Calculated properties

Task: estimate the r2SCAN + spin-orbit coupling result for RuBi₄I₂ (I4/m) (remark: The undoped crystal's own electrons and holes change the coefficient by 10 μV/K or more up to 10¹⁹ per cm³ at 600 K and up to 10²⁰ at 900 K, and the second set's often at heavier doping and lower temperature too. Those values, of which some even have their sign reversed, hang on the gap, and on giving electrons and holes the same relaxation time. r2SCAN usually makes a gap too narrow. HSE06 gives these bands a gap of 0.83 eV).
Answer: intrinsic conductivity normalised by the relaxation time τ at 300 K 3.9e-05 ×10¹⁸ per Ω m s

Q: What does r2SCAN + spin-orbit coupling give for Bi₂MgMnO₆ (R3)?
A: The Mn orbital magnetic moment (spin quantization axis along [−0.12 1 0.03]) is -0.019 μB and the Mn orbital magnetic moment (spin quantization axis along [1 0.65 −0.35]) is -0.018 μB.

Task: estimate the r²SCAN result for HfAu₄Zn₃ (P4/mmm).
Answer: abs(CQ) for Au 43.9 MHz and highest Au NQR frequency 24.6 MHz

Task: estimate the r2SCAN+rVV10 with HSE06 band edges result for the 2D heterostructure BiITe/BiI₃.
Answer: Ec(BiITe) - Ec(BiI₃) 0.015 eV

Task: estimate the r²SCAN result for Rh₄PtB₂ (Ima2).
Answer: zz component of the Pt electric-field-gradient tensor in its principal axis system 6.08 ×10²¹ V/m² and ηQ(Pt) 0.55

Q: What does r2SCAN + spin-orbit coupling give for MnPd₆Cu (Fm3̄m)?
A: The magnetic anisotropy energy density is 0.066 MJ/m³ and the E_MCA is 0.048 meV per magnetic atom.

Q: What does r²SCAN give for AgIr(SO₄)₂ (C2/m)?
A: The zz component of the Ir electric-field-gradient tensor in its principal axis system is 5.37 ×10²¹ V/m², the ηQ(Ir) is 0.17, the abs(CQ) for Ir is 106 MHz and the highest Ir NQR frequency is 53.2 MHz.

Task: estimate the r2SCAN + spin-orbit coupling result for holes in tellurobismuthite (bismuth telluride) (remark: The undoped crystal's own electrons and holes change the coefficient by 10 μV/K or more up to 10¹⁹ per cm³ at 300 K, up to 10²⁰ at 600 K and up to 10²⁰ at 900 K, and the second set's often at heavier doping and lower temperature too. Those values hang on the gap, and on giving electrons and holes the same relaxation time. r2SCAN usually makes a gap too narrow. HSE06 gives these bands a gap of 0.09 eV).
Answer: peak thermoelectric power factor per relaxation time at 600 K 39 ×10¹⁰ W/(m K² s) and peak thermoelectric power factor per relaxation time at 900 K 89 ×10¹⁰ W/(m K² s)

Q: What does r²SCAN give for Mg₂AuIn₈ (P4/mmm)?
A: The E_hull is 72 meV/atom.

Task: estimate the r2SCAN+rVV10 result for Cs₆I₅ (C2/m).
Answer: Cs–I nearest-neighbor distance 3.83 Å

Task: estimate the HSE06 + spin-orbit coupling result for BaYAuSe3 (Cmcm).
Answer: undoped Seebeck coefficient at 900 K -19 μV K⁻¹

Task: estimate the r2SCAN+rVV10 result for K₄CaCe₃S₈ (R3̄m).
Answer: mean net atomic charge of K from Bader analysis 0.81 e, mean net atomic charge of Ca from Bader analysis 1.52 e, mean net atomic charge of Ce from Bader analysis 1.94 e and mean net atomic charge of S from Bader analysis -1.32 e

Q: What does r2SCAN+rVV10 give for tetragonal Bi₂O₂Te (103) grown on tetragonal CdZnTe₂ (112) [zincblende (110)]?
A: The potential step due to the interface dipole is -0.65 eV.

Q: What does r²SCAN give for AgCuMgF6 (P-31c) (at 300 K)?
A: The phonon frequency below which 50% of the heat is carried is 57 1/cm and the phonon frequency below which 90% of the heat is carried is 205 1/cm.

Q: What does r²SCAN give for Hg(AsF₆)Cl (C2)?
A: The zz component of the Hg electric-field-gradient tensor in its principal axis system is -30.9 ×10²¹ V/m², the ηQ(Hg) is 0.29, the abs(CQ) for Hg is 289 MHz and the highest Hg NQR frequency is 147 MHz.

Task: estimate the r²SCAN result for RhIr₄ (I4/m).
Answer: zz component of the Ir electric-field-gradient tensor in its principal axis system -0.98 ×10²¹ V/m², ηQ(Ir) 0.16, abs(CQ) for Ir 19.3 MHz and highest Ir NQR frequency 9.71 MHz